Computed values

rhombohedral Sb (R-3m), at 4 GPa
functional: DFT (PBEsol)
remark: doubtful
DOS within ~0.2 eV of E_F: 0.113 states/eV per atom